Crystal, Symmetry, System, Functional, Remark, Result, measured
stishovite (silicon dioxide), P4₂/mnm, -, r²SCAN+D3(BJ), doubtful: it includes the strain energy of another functional's geometry, E_form -2.97 eV/atom, "formation enthalpy -874.4 kJ/mol (stishovite, 298 K)"
ordered Al₀.₅Ga₀.₅P₀.₂₅Sb₀.₇₅, Amm2, "neutral Pᵢ, 32 atoms per supercell, pure elements as reference", PBEsol, -, formation enthalpy 1.45 eV, -
As4S3Se3, Cm, "sheet, 2 layers", PBE+D4, doubtful, conduction band minimum below the vacuum level 4.40 eV, -
ordered MoSSe₀.₅Te₀.₅, -, 2D sheet, SCAN, doubtful, conduction band minimum below the vacuum level 3.53 eV, -
LiSbBr₄, R3̄m, "neutral Sb_Li, calculated in a cell of 24 atoms", PBE+D3(BJ), -, mean outward NN displacement Δr around the defect 0.041 Å; maximum host-atom displacement 0.106 Å, -
4H-elemental silver (101̄0), P6₃/mmc, film 9.9 angstroms in thickness, SCC-DFTB (tight binding), -, mean density of states in a window of roughly ±0.2 eV centred on EF 0.358 states/eV per atom, -
TiGe3Si2N8, Pm, "C substituting for N (site 2 of 8), 1 in 24", PBE+rVV10L, -, M_tot per cell 1 μB; largest on-site spin moment 0.312 μB, -
W₃Te₅S, Cm, -, rev-vdW-DF2, -, S–neighbour distance averaged over the 3 closest atoms 2.415 Å; Te–neighbour distance averaged over the 3 closest atoms 2.740 Å, -
CdCl2, R-3m, "sheet, 2 layers", rSCAN, -, IP 8.43 eV, -
GaBAsSb, R3m, "neutral V_Sb, 28 atoms per supercell, pure elements as reference", PBE, doubtful: it includes the strain energy of another functional's geometry, formation enthalpy 3.64 eV, -
ordered Sn₀.₅Ge₀.₅S₀.₅Se₀.₅, P2₁/m, -, LDA, -, direction-averaged hole mass mh (harmonic mean) 0.262 m0, -
magnesium metasilicate (MgSiO₃), Pnma, "(001) slab, film 9.7 angstroms in thickness", PBE, -, conduction band minimum below the vacuum level 3.31 eV, -
HP3-silicon(IV) sulfide (110), -, film 10.0 angstroms in thickness, PBEsol, doubtful: it includes the strain energy of another functional's geometry, surface energy σ 0.76 J m-2, -
GaAlSbBi, -, "thin (112̄0)-oriented layer, ~9 Å thick, indexed on the ordered crystal's axes, outermost Bi replaced by P", PBE+D3(BJ), -, IP 4.77 eV, -
NiTeSe, P3m1, -, PBEsol, -, cell length a 3.697 Å; unit-cell edge length c 4.906 Å; theoretical density 7.587 g cm⁻³; average nearest-neighbor distance 2.457 Å; minimum nearest-neighbour distance 2.421 Å, "NiTeSe (kitkaite, P-3m1): density 7.19 g/cm³ (from lattice constants, X-ray)"
PbCd2SeTe2, Cm, -, LAK, -, direction-averaged hole mass mh (harmonic mean) 0.554 m0, -